Computed values

compound & symmetry & case & method & remark & result \\
\hline
transformation of H$_{2}$O$_{2}$ plus SiH(GeH$_{3}$)$_{2}$(SiH$_{3}$) into H$_{2}$O plus SiH(GeH$_{3}$)$_{2}$(OSiH$_{3}$) under aqueous conditions & - & 1 M undissociated species in pure water, implicit solvent only & DLPNO-CCSD(T)/CBS//B3LYP-D4 plus ωB97M-V/SMD solvation & checked against only a few measurements & Gibbs free energy of reaction at 25 °C -489.6 kJ/mol \\
Ru vacancy in a stack of amorphous SiO2 between Ru(0001) electrodes with 1.1 more O per nm² & - & electrode surface layer at interface 1, local coordination 1×O + 9×Ru, areal concentration 10.5×10¹³ cm⁻² & PBEsol & one site in one model; not checked against measurements & formation energy at the electrode's Fermi level (against hcp Ru) 1.25 eV \\
F⁻-induced Si–N bond scission in Si(OH)3-NHSi(OH)3 (a cluster representing silicon nitride) in water & - & 3 further explicit waters, etchant at 1 mol/L, associative path & PBE0-D3(BJ)/SMD//B3LYP-D4 & this method missed its lab check & Gibbs energy ΔG of the post-reactive complex relative to the reactants at infinite separation (25 °C) -22.4 kJ/mol \\
low quartz (SiO$_{2}$) & - & $\mathrm{H_{i}}$–$\mathrm{Zr_{Si}}$ pair, in the q = -1 charge state & r2SCAN & such values missed their lab check; the frozen core may make Si's shifts 10 to 20% too large & Si 2p binding energy shift relative to defect-free bulk in the initial-state approximation (single atom 2.2 Å from the defect centre) -1.53 eV; Si 2p binding energy shift relative to defect-free bulk in the initial-state approximation (single atom 3.0 Å from the defect centre) -1.28 eV; Si 2p binding energy shift relative to defect-free bulk in the initial-state approximation (single atom 3.5 Å from the defect centre) -0.81 eV; Si 2p binding energy shift relative to defect-free bulk in the initial-state approximation (single atom 3.9 Å from the defect centre) -1.02 eV; Si 2p binding energy shift relative to defect-free bulk in the initial-state approximation (single atom 4.2 Å from the defect centre) -1.06 eV \\
(Mg, Zr)-codoped w-AlN with Mg on 8.33% and Zr on 8.33% of cation sites & - & stress-free, Al$_{40}$Mg$_{4}$Zr$_{4}$N$_{48}$ SQS supercell, one configuration & PBEsol & not checked against measurements & lattice constant a 3.183 Å; c lattice parameter 5.007 Å \\
an O vacancy near the interface of amorphous Al2O3 on bixbyite In2O3(001) & - & 2.4 Å into the bixbyite In2O3 from interface 1, total charge 0, reaction: the O vacancy + H2 → 2 H on its cations & r2SCAN + transition-state theory with a kT/h prefactor & one path at one site in one model; not checked against measurements & log10 of the ZPE-corrected forward rate constant in s⁻¹ at 125 °C 10.0; log10 of the ZPE-corrected forward rate constant in s⁻¹ at 400 °C 11.4 \\
amorphous In-Ga-Zn-O (In:Ga:Zn = 1:1:2) & - & Zn atom (with a share of the trapped electrons; neighbours O at 1.96, 2.01 and 2.10 Å; nearest metal In at 2.75 Å; 1.94 Å from the defect) at an O vacancy holding one H (charge -1; as H on metal; the missing O was bonded to 2 In and 2 Zn; nearest metals In at 1.7 Å, Zn at 1.9 Å, Zn at 2.0 Å, Zn at 2.6 Å and Zn at 3.3 Å) & LAK ΔSCF on r2SCAN geometries & not checked against measurements; a learned potential made the glass; it may ionize in a larger cell; metals trap two of the electrons, and in HSE06 such forms are almost never as stable as charge +1; includes a lasting rearrangement of the glass; without the cell's charged background, about 0.2 eV higher per unit of positive charge & Zn 2p core-level binding energy shift relative to the Zn average in the defect-free film -0.28 eV \\
CuAu-I Ga$_{0.5}$Al$_{0.5}$As & - & $\mathrm{P_{Al}}$, ordered alloy & r2SCAN with HSE06 band edges & - & no-phonon line energy for electron trapping by the defect in charge state +2 1.09 eV; Franck–Condon shift for electron capture at charge +2 0.22 eV; mean phonon energy E$_{ph}$ for capture of an electron by the +2 charge state 26 meV; lower-bound Huang-Rhys factor for capture of an electron by the defect with charge +2 8.6; classical CC-diagram barrier to nonradiative electron trapping by a defect of charge +2 0.87 eV; luminescence band width at 300 K for capture of an electron by the defect with charge +2 0.26 eV \\
Mo(110) with one threefold-site O atom per two top-layer Mo atoms (2×1 periodicity) & - & surface Mo atom (bonded to O and 10 Mo, and to N of the adsorbate; 1.0 Å below the adsorbate-free surface's top heavy atom) beside intact adsorbed Sn(NMe2)4, surface concentration Γ = 0.89 nm⁻² & PBEsol ΔSCF on r2SCAN+rVV10 geometries & its lab check passed, but had no case like this & binding energy of the Mo 3d5/2 photoemission line (zero at the Fermi level, calibrated using one measured line) 228.07 eV; Mo 3d5/2 binding energy shift relative to the substrate peak 0.17 eV \\
β-Ga$_{2}$O$_{3}$ & C2/m, no. 12 & $\mathrm{Na_{Ga}}$, S = 1/2 center of charge -1 and roughly C1 symmetry, on the Ga site coordinated by 6 O at 2.00 Å on average & DD-PBE0 on HSE06 geometries & - & N↑ − N↓ summed over all Ga atoms -0.01 electrons; N↑ − N↓ summed over all Na atoms 0.00 electrons; N↑ − N↓ summed over all O atoms 1.01 electrons \\
borosilicate glass with four B to 15 Si (modelled as Si30B8O72) & - & one H2 molecule, at one cell's bottleneck, in a ring of 8 Si, 2 B and 10 O atoms, centred 2.05 Å from the nearest atom of the undisturbed glass, closest contact H to O 2.27 Å & r2SCAN+rVV10 & not checked against measurements; the glass is a bond-switching model & activation energy for permeation, from the gas phase to the top of the easiest path through the glass 0.43 eV; diffusion barrier (highest point on the lowest-barrier path through the glass, relative to the lowest-energy site) 0.57 eV; ZPE-corrected minus uncorrected permeation barrier 0.11 eV \\
Cl dopant at the O site of amorphous Ga-Zn-O with cation ratio Ga:Zn = 1:5 & - & on a threefold O site with Ga (1.80, 1.82 Å) and Zn (1.96 Å) neighbors in the defect-free host, Fermi energy at the conduction band edge, with respect to ½Cl$_{2}$ and ½O$_{2}$ & DD-PBE0 & a learned potential made the glass; not checked against measurements; one site in one model; the ion has left its site, so it's more like an interstitial near a neutral vacancy; includes a lasting rearrangement of the glass & formation energy in charge state -1 2.32 eV \\
tetragonal ordered Ge$_{0.25}$Si$_{0.75}$ & P$\bar{4}$m2, no. 115 & $\mathrm{Cu_{Si}}$, ordered alloy, host site 2g (neighbors: 2 × Si, 2 × Ge, ⟨d⟩ = 2.38 Å) & HSE06 & a charge may not be stable; a further charge may be stable; this method missed its lab check & lowest stable defect charge state -2 e \\
amorphous Si$_{3}$N$_{4}$ surface with 4.3 NH$_{2}$ nm⁻² and 4.3 NH nm⁻² & - & bis(cyclopentadienyl)ruthenium adsorbed on a full inhibitor layer of acetic acid (bound by AcOH + NH2* → C2H3O2* + NH3; 4.3 per nm²), less one molecule per cell,, 1.16 nm² supercell, gas pressure 10 Pa & transition-state theory on optB88-vdW//r2SCAN+rVV10 & not checked against measurements; one patch of a glass that a learned potential made; the slab has a lower form; with estimated vibrations & log₁₀ of the equilibrium fractional surface coverage of the undissociated molecule at 250 °C, reactions excluded -3.9 \\
amorphous In-Ga-Zn-O (In:Ga:Zn = 2:1:1) & - & O atom (bonded to 3 In and 1 Zn; 3.76 Å from the defect) at interstitial H (charge +1; as a hydroxyl; nearest metals Ga at 2.5 Å, In at 2.6 Å, In at 2.6 Å, Zn at 2.8 Å and In at 2.9 Å) & r2SCAN & such values missed their lab check; a learned potential made the glass; the sign means little, as η is near 1 & ¹⁷O quadrupole coupling constant (C_Q) 1.59 MHz; electric field gradient asymmetry parameter 0.98 \\
3-atom Co cluster on F-covered Si(100)-(2×1), each dimer atom bearing one F & - & lowest-energy isomer located, incl. any surface reaction & r2SCAN+rVV10 & this method missed its lab check; an atom lies within the surface; it reacts with the surface, and a lower structure may well be missing; the reference is hcp Co, though this method puts fcc lower & formation energy per atom with respect to bulk metal 1.22 eV \\